Computed values

We ran HSE06@PBE on an atomically thin sheet of Mo₃SSe₃Te₂ (remark: doubtful) and found that its EA is 3.39 eV.
We ran PBE+D3(BJ) on hexagonal tungsten(IV) sulfide (WS₂) [P6₃/mmc, hexagonal] and found that its lowest q = 0 optical phonon frequency ν_opt (minus sign if imaginary) is 30.18 1/cm and its average electronic part of the relative permittivity is 11.61. Measurements on WS2 (3R, R3m) find an electronic permittivity of 19 (in the basal plane, 298 K, derived from reflectance at 0.83 um).
We ran PET-OMat-S (machine-learned potential) on monoclinic W₃Nb₃C₅ [Cm, monoclinic] and found that its Hill shear modulus is 141.4 GPa and its VRH Young's modulus is 346.7 GPa.
We ran PET-OMAD-S+D3(BJ) (machine-learned potential) on MoSSe [P-6m2] (P-6m2 order with 5% unlike pairs) and found that its ΔE_f is -0.88 eV/atom.
When La2RuAlO6 [P4/mmm] (at 6 GPa) is calculated with PBE, the net spin moment is 0.06 μB/atom.
We ran PBEsol on tetragonal Sn₂SrCaO₆ [P4/mmm, tetragonal] and found that its volume per atom is 13.2 Å³/atom.
When InVO4 [I41/a] (on the lattice of YVO4) is calculated with PBE+U, the electron effective mass is 1.10 m_e.
We ran PET-OMat-S (machine-learned potential) on Mn2Fe3Co7 [Fmmm] and found that its lowest q = 0 optical phonon frequency ν_opt (minus sign if imaginary) is 118.6 1/cm.
We ran PBE on PbHfNSb [P3m1] and found that its D(E) averaged from about 0.2 eV below to about 0.2 eV above E_F is 0.423 states/eV per atom and its mean Fermi speed is 8.193 10⁵ m/s.
We ran PBE on monoclinic FeCd₂AgO₄ [P2/m, monoclinic] and found that its D(E) averaged from about 0.2 eV below to about 0.2 eV above E_F is 0.238 states/eV per atom, its spin polarisation of the electronic states near the Fermi level is 6.65 % and its maximum spin magnetic moment on a single atom is 3.752 μB.
We ran rVV10 on WZr3S2Se6 [P3m1] and found that its ρ_calc is 5.739 g/cm^3, its mean nearest-neighbour distance is 2.653 Å, its cell parameter a is 3.597 Å, its lattice constant c is 25.71 Å and its mean distance d_avg of the 6 nearest atoms from the Zr site is 2.692 Å.
We ran LDA on 33R-carborundum (-3% strain along the [11̄00] axis, no transverse cell relaxation) and found that its computed electronic band gap is 1.55 eV. Measurements on unstrained SiC (33R, R3m) find a band gap of 3.0 eV.